Simulation summary

At the r²SCAN+rVV10 level, tetragonal Rb2HgO2 (101) on top of hexagonal Li3P (0001) shows a work of separation (WoS) of 0.589 J/m2, a minimum interfacial distance of 1.87 angstrom and an interface dipole Δ of -1.73 eV.
At the r²SCAN+rVV10 with HSE06 band edges level, I41md NbP(103) on F-43m BeSe(110) (remark: this method failed a lab check: a barrier's change between two metals on one substrate) shows an n-type barrier height of 1.71 eV and a p-type barrier height of 1.62 eV.
According to r2SCAN, orthorhombic Ag2SiO3 (P212121) has a first-step mass gain due to Ni uptake of 6.0 %.
According to r²SCAN+rVV10 with HSE06 band edges, rhombohedral ZnPdF6 (01-12) deposited on antifluorite Li2O (111) has a ΔEv (ZnPdF6 relative to Li2O) of -2.15 eV and a ΔEc (ZnPdF6 relative to Li2O) of -4.92 eV.